Crystal, Symmetry, System, Method, Remark, Only stable defect charge [e]
CuAu-I ordered InGaAs2, "P-4m2, No. 115", "Si substituting for Ga, alloy in an ordered configuration", hybrid DFT (HSE06), shallow levels aren't counted, 1
cubic indium monophosphide, "F-43m, No. 216", Si substituting for In complexed with Si substituting for In, hybrid DFT (HSE06), shallow levels aren't counted, 2
tetragonal germanium(IV) oxide, -, As substituting for Ge complexed with Ga substituting for Ge, hybrid DFT (HSE06), shallow levels aren't counted, 0
wurtzite ZnO, P63mc, Al on Zn's site next to F on O's site, hybrid DFT (HSE06), shallow levels aren't counted, 2